Computed values

## zinc blende AlN with C on 4.17% of the anion sites and O on 4.17% of the anion sites, stress-free, Al48C2N44O2 cell
DFT (PBEsol) results
remark: not checked against measurements
lattice constant a: 4.386 Å

## (Zn, Mo)-codoped w-GaN with Zn on 37.5% and Mo on 12.5% of cation sites, stress-free, one quasi-random Ga24Zn18Mo6N48 cell
DFT (PBEsol) results
remark: not checked against measurements
lattice constant a: 3.232 Å
lattice constant c: 5.240 Å

## polar orthorhombic (Pca21) HfO2 with Y on 6.25% of the cation sites and Mo on 3.12% of the cation sites, stress-free, one quasi-random Hf29Y2MoO64 cell
r2SCAN+rVV10 results
remark: not checked against measurements
lattice constant a: 5.245 Å
lattice constant b: 5.034 Å
lattice constant c: 5.059 Å

## rock salt Al0.67Sc0.33N with As on 4.17% of the anion sites, stress-free, one quasi-random Al32Sc16N46As2 cell
DFT (PBEsol) results
remark: not checked against measurements
lattice constant a: 4.280 Å

## rock salt GaN with P on 2.08% of the anion sites, stress-free, Ga48PN47 cell
r2SCAN+rVV10 results
remark: not checked against measurements
lattice constant a: 4.233 Å

## rock-salt CaO with 8 Be for Ca in 16 formula units, one quasi-random cell, stress-free, space group P1, pseudocubic axes a ≤ b ≤ c
DFT (PBEsol) results
remark: not checked against measurements; the rock-salt cell is probably only metastable; the rock-salt cell is partly reconstructed
lattice constant a: 4.448 Å
lattice constant b: 4.523 Å
lattice constant c: 4.707 Å
volume per formula unit: 23.64 Å³
largest deviation of a cell angle from 90°: 2.8 degrees

## zinc-doped BeO, hexagonal BN-like polymorph with planarity enforced, 16.7% cation-site doping, stress-free, one quasi-random Be40Zn8O48 cell
r2SCAN+rVV10 results
remark: not checked against measurements
lattice constant a: 2.788 Å
lattice constant c: 5.107 Å

## perovskite BaZrO3 with 1 Y substituting for Zr and 1 H interstitial per 8 formula units, lowest arrangement found, stress-free, space group P1, pseudocubic axes a ≤ b ≤ c
DFT (LDA) results
remark: not checked against measurements
lattice constant a: 4.147 Å
lattice constant b: 4.170 Å
lattice constant c: 4.189 Å
volume per formula unit: 72.43 Å³
mean bond angle at the anions that join octahedra: 167.3 degrees
largest deviation of a cell angle from 90°: 0.5 degrees